Relaxed structures from a DFT study of Hf on Al's site near the interface of amorphous HfO2 on amorphous Al2O3

They can include metastable forms and reference structures, such as a clean host or a free molecule. Learned potentials proposed many of the starting structures, and made any amorphous part.

A periodic cell (Al51Hf41O158, net moment 1 μB), relaxed in r2SCAN:
250
Lattice="11 0 0 0 11 0 0 0 23.3476" pbc="T T T"
Al 3.335 7.134 0
O 0.788 4.5 0.145
Hf 0.071 6.521 0.262
Hf 1.224 9.453 0.302
Hf 4.735 2.279 0.439
O 2.452 0.129 0.522
O 9.696 3.075 0.493
O 3.771 5.433 0.52
O 7.111 7.247 0.637
Hf 8.199 1.832 0.832
Hf 4.493 9.973 0.966
O 1.774 7.568 1.135
Hf 8.055 8.932 1.087
O 10.019 8.168 1.163
O 4.421 7.803 1.331
O 8.572 10.964 1.495
O 0.984 1.909 1.629
O 7.484 4.962 1.562
Hf 5.352 5.81 1.84
O 6.284 9.797 1.802
O 5.064 3.748 1.935
O 4.396 1.139 2.014
O 10.18 5.594 2.006
Hf 0.04 3.721 2.136
O 0.884 9.794 2.321
O 7.028 1.763 2.621
Hf 2.276 0.669 2.721
O 3.436 9.906 2.669
O 1.627 4.386 2.998
Hf 2.852 7.969 3.052
Hf 10.616 8.305 3.155
O 8.369 9.013 3.175
Hf 8.409 5.237 3.298
O 3.87 6.266 3.346
Hf 7.267 10.872 3.358
O 9.477 3.435 3.502
O 6.567 6.436 3.465
Hf 5.169 2.604 3.639
O 1.123 7.12 3.631
O 3.324 1.831 4.066
O 9.349 6.927 4.171
O 1.071 0.859 4.337
O 6.994 3.993 4.308
O 8.816 0.543 4.485
O 4.388 4.205 4.58
Hf 2.471 5.145 4.584
Hf 7.361 7.912 4.709
O 6.296 9.735 4.787
Hf 8.23 2.501 5.013
O 3.054 8.45 4.97
O 10.681 9.152 4.958
O 6.285 1.555 5.106
Hf 10.605 0.112 5.433
O 1.678 3.502 5.508
Hf 5.632 5.522 5.577
O 7.626 6.06 5.786
O 5.575 7.528 5.763
O 3.991 0.205 5.985
Hf 2.442 1.608 5.986
O 1.214 6.094 6.031
Hf 4.476 9.237 6.028
Hf 10.373 7.177 6.112
O 10.102 2.075 6.209
O 9.919 5.076 6.161
O 8.49 8.555 6.202
O 3.701 5.607 6.633
O 1.24 0.041 6.731
O 4.05 2.747 6.783
O 7.922 3.196 6.843
Hf 0.449 4.015 7.017
Hf 5.388 1.219 7.18
O 0.726 8.258 7.333
O 9.689 10.66 7.361
O 7.447 0.827 7.471
O 6.104 4.99 7.501
Hf 8.271 5.106 7.499
Hf 7.727 9.836 7.471
Hf 2.314 6.926 7.677
O 5.686 10.047 7.651
O 1.528 2.372 7.83
O 3.536 8.634 7.841
O 9.486 6.905 7.88
Hf 9.123 1.794 8.08
Hf 4.373 4.206 8.232
O 1.426 5.136 8.341
Hf 0.483 10.035 8.297
O 9.859 3.714 8.438
O 3.751 0.694 8.558
O 5.548 2.597 8.754
O 8.112 9.189 9.249
O 10.705 0.929 9.336
O 3.886 5.975 9.336
Hf 4.15 9.862 9.429
Hf 2.259 1.642 9.596
O 8.28 5.567 9.555
O 2.956 3.578 9.745
O 1.668 7.191 9.662
O 1.944 10.367 9.713
O 8.004 2.39 9.776
Hf 9.239 7.451 9.857
O 10.614 9.1 9.904
O 5.61 8.471 10.102
O 5.807 0.022 10.308
Hf 1.902 5.204 10.361
Hf 9.12 3.913 10.474
Hf 5.801 2.116 10.694
O 0.171 4.202 10.731
Hf 4.517 7.022 10.925
Hf 7.137 9.701 11.025
O 3.822 1.543 11.11
O 5.501 4.059 11.089
O 3.326 8.718 11.058
O 10.615 6.934 11.246
Hf 1.207 8.524 11.173
Hf 10.447 0.493 11.303
O 8.035 7.846 11.383
O 1.284 1.608 11.557
O 8.473 0.108 11.677
O 9.735 2.416 11.823
O 2.917 6.205 12.02
O 8.198 4.703 12.102
O 5.95 6.498 12.274
O 0.24 9.958 12.281
Al 6.426 4.764 12.362
Al 2.922 1.361 12.635
O 6.784 2.134 12.57
Hf 0.483 3.443 12.645
Al 10.431 6.773 13
Al 7.295 7.478 12.999
O 6.727 9.216 12.994
Al 8.489 1.463 13.101
O 0.992 7.632 13.191
O 10.414 5.054 13.345
O 2.341 10.756 13.341
O 2.378 2.999 13.371
O 4.521 0.797 13.558
O 10.207 0.803 13.594
Al 2.53 6.935 13.617
O 8.879 7.122 13.777
Al 8.681 4.509 13.948
O 3.663 8.273 14.005
Al 0.614 10.69 13.991
Al 5.987 1.579 14.08
O 6.88 4.567 14.067
Al 3.798 10.26 14.245
O 8.939 2.79 14.27
O 4.37 4.784 14.299
O 7.375 0.523 14.396
Al 7.028 9.828 14.637
Al 2.808 4.155 14.663
O 6.661 7.342 14.785
O 2.247 5.879 15.028
O 1.046 1.149 15.107
Al 10.467 2.073 15.051
Al 5.013 7.852 15.059
O 0.177 3.692 15.298
Al 5.682 4.337 15.273
O 5.341 9.654 15.275
O 10.969 9.652 15.274
O 5.628 2.546 15.542
Al 8.443 7.262 15.639
O 8.335 9.178 15.621
O 8.709 5.184 15.715
O 3.365 10.933 15.831
Al 2.398 1.369 16.135
O 2.849 3.141 16.075
O 10.234 7.034 16.111
Al 10.552 5.101 16.296
O 9.78 1.153 16.364
Al 9.449 10.363 16.406
Al 0.216 8.423 16.517
O 4.427 7.186 16.559
Al 2.523 6.269 16.824
O 6.055 4.858 16.937
Al 4.48 10.322 17.094
O 1.805 7.916 17.156
Al 5.782 2.272 17.322
Al 7.893 4.821 17.33
O 0.977 5.461 17.301
O 7.593 7.009 17.371
O 7.476 2.874 17.504
Al 8.707 1.637 17.629
O 5.563 0.597 17.694
Al 5.826 7.471 17.68
O 10.466 9.614 17.682
O 8.159 10.968 17.661
O 2.646 1.545 17.841
Al 2.748 3.382 17.853
O 9.781 4.437 17.909
O 5.643 9.186 17.874
O 3.398 5.156 17.962
O 3.073 10.07 18.224
O 4.601 3.102 18.466
Al 5.116 4.915 18.505
Al 6.852 10.306 18.62
Al 2.236 8.648 18.706
O 1.315 3.527 18.946
Al 0.313 5.024 18.959
O 7.789 5.14 19.112
O 5.528 6.563 19.132
O 9.349 2.037 19.199
Al 2.778 0.49 19.315
Al 8.108 7 19.269
Al 10.793 10.335 19.272
O 7.632 8.858 19.441
O 9.81 7.008 19.535
O 0.945 0.614 19.564
Al 8.949 3.833 19.581
O 0.842 8.996 19.74
O 1.217 6.266 19.91
O 3.208 7.877 19.914
O 6.819 0.394 20.145
Al 1.065 2.295 20.192
O 5.452 4.439 20.296
O 2.824 1.977 20.355
Al 4.071 3.188 20.425
O 9.537 10.732 20.42
Al 8.377 1.26 20.548
O 10.393 4.256 20.53
Al 0.119 7.56 20.479
O 3.881 10.622 20.555
Al 2.783 6.279 20.753
O 7.942 3.032 20.853
Al 5.837 6.106 20.988
O 7.369 7.005 21.032
O 3.067 4.512 21.122
Al 4.077 8.857 21.145
Al 7.324 8.752 21.17
Al 5.386 0.289 21.284
O 5.172 2.226 21.427
O 5.738 9.365 21.579
Al 6.488 3.48 21.65
O 4.407 6.946 21.718
O 0.517 2.399 21.897
O 0.138 8.098 22.201
Al 9.592 10.611 22.165
O 8.549 1.009 22.334
Al 10.424 3.865 22.331
O 6.465 5.092 22.405
O 1.982 6.329 22.383
O 8.432 9.304 22.448
O 9.481 5.537 22.711
O 3.157 8.942 22.756
Al 2.538 4.544 22.884
O 0.128 10.949 22.902
O 5.213 0.384 23.059
O 2.867 2.778 23.22
Al 1.383 1.526 23.253
O 6.675 2.721 23.31
Al 7.816 5.751 23.323

A periodic cell (Al51Hf41O158, charge -1), relaxed in r2SCAN:
250
Lattice="11 0 0 0 11 0 0 0 23.3476" pbc="T T T"
Al 7.813 5.742 0.012
Al 3.336 7.149 0.038
O 0.786 4.499 0.15
Hf 0.073 6.52 0.283
Hf 1.221 9.465 0.309
Hf 4.752 2.272 0.436
O 2.446 0.134 0.513
O 9.696 3.063 0.501
O 3.777 5.45 0.547
O 7.111 7.258 0.629
Hf 8.2 1.808 0.829
Hf 4.501 9.987 0.997
Hf 8.062 8.943 1.122
O 1.775 7.589 1.153
O 10.014 8.153 1.173
O 4.431 7.815 1.36
O 8.606 10.948 1.468
O 0.982 1.912 1.635
O 7.484 4.978 1.606
O 6.293 9.816 1.825
O 5.073 3.744 1.918
Hf 5.363 5.813 1.868
O 4.387 1.118 1.991
O 10.175 5.576 2.022
Hf 0.023 3.713 2.159
O 0.855 9.826 2.308
O 6.991 1.733 2.535
Hf 2.277 0.676 2.725
O 3.414 9.909 2.68
O 1.63 4.395 2.975
Hf 2.865 7.97 3.091
Hf 10.616 8.333 3.165
O 8.375 9.017 3.2
Hf 8.412 5.219 3.362
O 3.876 6.264 3.358
Hf 7.262 10.893 3.41
O 9.482 3.411 3.534
O 6.568 6.426 3.513
Hf 5.2 2.594 3.618
O 1.124 7.15 3.638
O 3.359 1.822 4.051
O 9.365 6.925 4.179
O 7.009 3.943 4.345
O 8.882 0.541 4.439
O 1.119 0.836 4.36
O 4.414 4.199 4.55
Hf 2.489 5.105 4.577
Hf 7.403 7.923 4.773
O 6.292 9.7 4.781
O 6.33 1.466 4.976
O 3.111 8.438 5.004
O 10.7 9.149 4.966
Hf 8.26 2.452 5.102
Hf 10.634 0.105 5.464
O 1.69 3.465 5.473
Hf 5.648 5.506 5.566
O 7.658 6.024 5.773
O 5.617 7.504 5.821
O 4.051 0.184 5.986
Hf 2.496 1.586 5.982
O 1.239 6.058 6.001
O 9.926 5.007 6.112
Hf 10.413 7.144 6.102
Hf 4.537 9.217 6.077
O 10.131 2.035 6.249
O 8.536 8.522 6.273
O 3.709 5.566 6.608
O 1.326 0.011 6.736
O 4.133 2.719 6.721
O 7.949 3.198 6.896
Hf 0.447 3.956 6.988
O 7.525 0.836 7.165
Hf 5.437 1.173 7.175
O 0.778 8.223 7.297
O 9.812 10.578 7.351
O 6.11 4.968 7.492
Hf 8.285 5.089 7.473
Hf 7.831 9.856 7.606
Hf 2.358 6.909 7.651
O 5.744 10.086 7.709
O 1.624 2.392 7.777
O 9.637 6.771 7.891
O 3.57 8.62 7.86
Hf 9.11 1.64 8.165
Hf 4.38 4.158 8.205
O 1.392 5.144 8.32
Hf 0.598 9.983 8.287
O 9.943 3.637 8.477
O 3.75 0.67 8.586
O 5.526 2.547 8.749
O 7.954 8.685 9.146
O 10.966 0.929 9.258
O 3.874 5.954 9.286
O 8.272 5.542 9.544
Hf 4.177 9.84 9.485
Hf 2.196 1.601 9.582
O 1.689 7.215 9.634
O 7.898 2.473 9.704
O 2.936 3.567 9.715
O 2.016 10.28 9.771
Hf 9.32 7.371 9.852
O 10.603 9.15 9.937
O 5.618 8.442 10.099
Hf 1.905 5.22 10.287
O 5.773 0.001 10.412
Hf 9.11 3.874 10.354
Hf 5.735 2.096 10.697
O 0.273 4.13 10.893
Hf 4.582 6.966 10.898
Hf 7.268 9.695 10.884
O 5.55 4.091 11.047
Hf 10.301 0.211 11.1
O 3.369 8.624 11.115
O 3.765 1.616 11.165
O 10.745 6.843 11.257
Hf 1.278 8.475 11.25
O 1.226 1.518 11.538
O 8.257 7.919 11.464
O 9.593 2.208 11.572
O 2.968 6.019 11.958
O 8.473 10.972 11.964
O 8.365 4.688 12.073
O 6.124 6.514 12.145
Al 6.593 4.797 12.22
O 0.188 9.858 12.318
O 6.775 2.159 12.539
Hf 0.136 3.072 12.581
Al 2.83 1.367 12.656
Al 10.597 6.654 13.015
Al 7.385 7.529 12.985
O 6.737 9.222 12.953
Al 8.461 1.447 13.053
O 1.176 7.478 13.201
O 2.044 3.035 13.442
O 10.63 4.944 13.428
O 2.296 10.765 13.354
O 10.366 0.98 13.537
O 4.446 0.828 13.601
Al 2.785 6.691 13.671
O 8.94 6.858 13.776
Al 8.727 4.686 13.924
Al 5.907 1.674 14.046
O 6.857 4.605 13.968
O 3.643 8.292 13.998
Al 0.596 10.69 13.962
O 9.163 2.911 14.052
Al 3.771 10.18 14.242
O 7.309 0.634 14.44
O 4.478 5.887 14.408
Al 6.955 9.887 14.58
O 6.735 7.346 14.772
Al 1.803 3.993 14.965
Al 4.974 7.601 14.984
Al 10.467 2.064 15.131
Al 5.55 4.683 15.119
O 2.102 5.75 15.107
O 10.904 9.671 15.241
O 1.002 1.139 15.261
O 5.435 2.851 15.332
O 5.329 9.615 15.29
O 8.307 9.219 15.537
O 0.152 3.688 15.584
Al 8.381 7.319 15.66
O 8.688 5.149 15.757
O 3.28 10.835 15.821
O 2.798 3.131 16.095
Al 2.425 1.302 16.193
O 10.155 7.087 16.184
O 9.589 1.167 16.291
Al 9.39 10.366 16.378
Al 10.445 5.21 16.458
Al 0.193 8.471 16.507
O 4.379 7.331 16.654
O 5.979 4.947 16.869
Al 2.485 6.296 16.851
Al 4.531 10.312 17.003
Al 5.642 2.419 17.103
O 1.764 7.95 17.152
O 7.376 2.902 17.323
Al 7.784 4.749 17.28
O 5.473 0.745 17.372
O 0.92 5.531 17.385
O 7.547 7.107 17.389
Al 8.522 1.613 17.58
Al 5.784 7.571 17.718
O 10.45 9.684 17.658
O 8.11 10.919 17.658
O 2.664 1.555 17.88
Al 2.748 3.388 17.885
O 9.757 4.442 17.973
O 3.359 5.192 17.977
O 5.662 9.288 17.987
O 3.112 10.079 18.229
O 4.588 3.168 18.43
Al 5.09 4.978 18.489
Al 2.243 8.675 18.695
Al 6.954 10.219 18.727
O 1.31 3.542 18.973
Al 0.285 5.037 19.035
O 7.714 5.111 19.047
O 9.201 2.051 19.117
O 5.514 6.607 19.153
Al 8.099 6.965 19.249
Al 2.809 0.485 19.323
Al 10.793 10.367 19.262
O 9.811 6.917 19.534
O 7.731 8.826 19.516
O 0.96 0.625 19.58
Al 8.923 3.847 19.569
O 0.804 8.991 19.703
O 3.174 7.893 19.938
O 1.204 6.256 19.98
O 6.794 0.413 20.106
Al 1.107 2.302 20.216
O 5.448 4.458 20.296
O 2.857 1.988 20.358
Al 4.087 3.213 20.43
O 9.534 10.78 20.405
Al 8.35 1.284 20.537
O 10.364 4.228 20.547
Al 0.099 7.56 20.478
O 3.873 10.625 20.585
Al 2.776 6.294 20.79
O 7.944 3.058 20.869
Al 5.82 6.104 21.008
O 7.379 6.948 21.027
O 3.073 4.523 21.146
Al 7.344 8.682 21.229
Al 4.077 8.858 21.159
Al 5.389 0.286 21.282
O 5.184 2.233 21.424
O 5.76 9.351 21.535
Al 6.489 3.493 21.667
O 4.403 6.958 21.731
O 0.533 2.404 21.906
O 0.133 8.091 22.198
Al 9.578 10.62 22.158
O 8.511 1.001 22.312
Al 10.42 3.863 22.351
O 6.447 5.096 22.436
O 1.991 6.336 22.423
O 8.45 9.291 22.46
O 9.476 5.533 22.732
O 3.174 8.948 22.776
Al 2.545 4.553 22.915
O 0.119 10.949 22.886
O 5.232 0.369 23.052
O 2.88 2.785 23.233
Al 1.391 1.536 23.265
O 6.686 2.727 23.305

A periodic cell (Al51Hf41O158, charge +1), relaxed in HSE06:
250
Lattice="11 0 0 0 11 0 0 0 23.3476" pbc="T T T"
Al 3.336 7.128 0.018
O 0.784 4.488 0.145
Hf 0.08 6.512 0.235
Hf 1.216 9.444 0.313
Hf 4.731 2.255 0.433
O 2.44 0.121 0.536
O 9.698 3.06 0.497
O 3.769 5.426 0.538
O 7.174 7.29 0.558
Hf 8.2 1.827 0.829
Hf 4.515 9.961 0.975
O 1.78 7.565 1.142
Hf 8.105 8.94 1.082
O 10.078 8.189 1.154
O 4.433 7.785 1.345
O 7.469 5.002 1.538
O 8.587 10.971 1.5
O 0.982 1.899 1.645
Hf 5.343 5.768 1.845
O 6.317 9.788 1.788
O 5.062 3.722 1.937
O 4.412 1.116 2.009
O 10.19 5.608 2.001
Hf 0.055 3.723 2.124
O 0.914 9.77 2.344
O 7.054 1.759 2.644
Hf 2.281 0.643 2.719
O 3.459 9.896 2.669
O 1.634 4.375 2.996
Hf 2.883 7.962 3.045
Hf 10.658 8.248 3.153
O 8.404 9.002 3.166
Hf 8.418 5.244 3.263
Hf 7.306 10.859 3.34
O 3.899 6.257 3.368
O 9.485 3.453 3.493
O 6.583 6.436 3.464
Hf 5.172 2.584 3.643
O 1.175 7.081 3.638
O 3.339 1.797 4.064
O 9.365 6.913 4.18
O 7.016 4.008 4.303
O 1.092 0.829 4.351
O 8.836 0.544 4.489
O 4.4 4.191 4.567
Hf 2.475 5.154 4.57
Hf 7.38 7.918 4.698
O 6.314 9.739 4.764
Hf 8.246 2.505 4.993
O 3.083 8.451 4.963
O 10.711 9.113 4.953
O 6.298 1.586 5.132
Hf 10.619 0.075 5.429
O 1.699 3.498 5.501
Hf 5.644 5.532 5.521
O 7.638 6.081 5.791
O 5.601 7.537 5.752
O 4.003 0.202 6.017
Hf 2.447 1.593 5.971
O 1.215 6.095 6.036
Hf 4.503 9.237 6.012
Hf 10.367 7.19 6.136
O 10.137 2.063 6.197
O 9.931 5.097 6.213
O 8.499 8.569 6.194
O 3.707 5.616 6.594
O 1.249 0.022 6.744
O 4.055 2.728 6.765
O 7.998 3.209 6.836
Hf 0.474 4.008 6.991
Hf 5.411 1.218 7.171
O 6.107 4.976 7.446
O 0.721 8.245 7.37
O 9.711 10.639 7.353
O 7.474 0.813 7.46
Hf 8.258 5.128 7.476
Hf 7.751 9.826 7.491
Hf 2.332 6.932 7.655
O 5.707 10.043 7.656
O 1.547 2.36 7.829
O 3.547 8.632 7.825
O 9.465 6.943 7.906
Hf 9.16 1.774 8.044
Hf 4.376 4.2 8.166
O 1.462 5.129 8.323
Hf 0.518 10.034 8.316
O 9.963 3.682 8.47
O 3.811 0.708 8.615
O 5.557 2.612 8.729
O 10.72 0.869 9.319
O 3.892 5.977 9.291
O 8.155 9.212 9.283
Hf 4.171 9.84 9.412
Hf 2.272 1.626 9.592
O 8.307 5.568 9.554
O 7.993 2.446 9.676
O 2.996 3.571 9.704
O 1.661 7.171 9.667
O 1.999 10.389 9.704
Hf 9.287 7.479 9.891
O 10.66 9.175 10.031
O 5.643 8.459 10.079
Hf 1.959 5.199 10.291
O 5.788 0.026 10.369
Hf 9.144 3.892 10.364
Hf 5.728 2.134 10.669
O 0.307 4.167 10.929
Hf 4.574 6.98 10.899
O 5.569 4.104 11.046
O 3.361 8.648 11.04
Hf 7.12 9.679 11.045
O 3.784 1.646 11.193
Hf 10.485 0.26 11.25
O 10.648 6.903 11.28
Hf 1.28 8.417 11.289
O 8.122 7.888 11.428
O 1.245 1.528 11.53
O 9.635 2.251 11.611
O 8.52 0.018 11.74
O 3 6.033 11.953
O 8.358 4.684 12.075
Al 6.594 4.808 12.222
O 6.088 6.518 12.166
O 0.276 9.828 12.399
O 6.785 2.148 12.505
Hf 0.145 3.128 12.636
Al 2.869 1.383 12.693
Al 8.465 1.46 12.989
Al 10.565 6.662 13.035
Al 7.361 7.488 13.031
O 6.744 9.213 13.009
O 1.184 7.408 13.179
O 10.581 4.958 13.438
O 2.319 10.805 13.393
O 10.393 0.944 13.497
O 2.057 3.034 13.455
O 4.48 0.813 13.602
Al 2.812 6.664 13.693
O 8.928 6.902 13.778
Al 8.711 4.655 13.934
Al 5.935 1.673 14.033
O 9.173 2.881 14.046
O 6.856 4.609 13.962
O 3.648 8.29 13.991
Al 0.639 10.687 14.042
Al 3.786 10.186 14.268
O 7.342 0.607 14.363
O 4.48 5.889 14.415
Al 6.957 9.884 14.644
O 6.726 7.342 14.792
Al 1.825 3.974 15
Al 4.965 7.602 15.008
Al 10.452 2.047 15.143
Al 5.556 4.685 15.123
O 2.115 5.729 15.116
O 0.985 1.128 15.284
O 5.449 2.854 15.303
O 5.324 9.611 15.3
O 10.913 9.654 15.275
O 0.152 3.674 15.544
O 8.311 9.209 15.561
O 8.684 5.142 15.747
Al 8.378 7.311 15.685
O 3.273 10.823 15.837
O 2.806 3.098 16.113
Al 2.417 1.282 16.221
O 10.151 7.072 16.186
O 9.562 1.147 16.285
Al 9.394 10.35 16.407
Al 10.437 5.199 16.455
Al 0.186 8.45 16.542
O 4.386 7.329 16.67
O 5.979 4.93 16.868
Al 2.476 6.277 16.868
Al 4.529 10.32 17.027
Al 5.637 2.431 17.083
O 1.76 7.928 17.169
O 5.474 0.758 17.321
O 7.374 2.896 17.301
Al 7.787 4.734 17.282
O 0.915 5.5 17.372
O 7.545 7.093 17.397
Al 8.496 1.598 17.581
Al 5.788 7.572 17.735
O 10.449 9.672 17.679
O 8.107 10.9 17.671
O 2.656 1.538 17.898
Al 2.756 3.369 17.904
O 9.747 4.428 17.959
O 3.358 5.177 17.98
O 5.673 9.294 17.995
O 3.116 10.072 18.24
O 4.589 3.159 18.425
Al 5.091 4.968 18.487
Al 2.249 8.667 18.703
Al 6.975 10.19 18.756
O 1.312 3.529 18.975
Al 0.282 5.017 19.031
O 7.712 5.093 19.047
O 9.165 2.049 19.113
O 5.52 6.595 19.159
Al 2.807 0.472 19.341
Al 8.099 6.937 19.261
Al 10.802 10.365 19.273
O 9.811 6.893 19.533
O 7.726 8.79 19.538
O 0.967 0.617 19.6
Al 8.917 3.833 19.569
O 0.806 8.982 19.701
O 3.174 7.883 19.943
O 1.207 6.243 19.963
O 6.795 0.395 20.119
Al 1.117 2.296 20.223
O 5.448 4.443 20.287
O 2.865 1.98 20.362
Al 4.093 3.204 20.428
O 9.535 10.794 20.397
Al 8.341 1.284 20.543
O 10.367 4.204 20.534
Al 0.104 7.546 20.458
O 3.877 10.609 20.592
Al 2.775 6.281 20.779
O 7.951 3.057 20.893
Al 5.809 6.087 20.999
O 3.077 4.513 21.14
O 7.382 6.918 21.051
Al 4.076 8.845 21.161
Al 5.387 0.271 21.284
Al 7.341 8.656 21.25
O 5.184 2.227 21.433
O 5.759 9.336 21.555
Al 6.484 3.479 21.673
O 4.396 6.945 21.729
O 0.532 2.392 21.909
Al 9.594 10.636 22.139
O 0.143 8.075 22.178
O 8.521 1.005 22.326
Al 10.414 3.846 22.335
O 6.416 5.081 22.433
O 1.986 6.315 22.412
O 8.473 9.306 22.44
O 9.485 5.517 22.708
O 3.17 8.937 22.78
Al 2.54 4.535 22.896
O 0.122 10.938 22.901
O 5.215 0.365 23.051
O 2.865 2.772 23.233
Al 1.381 1.522 23.272
O 6.667 2.712 23.328
Al 7.809 5.764 23.279
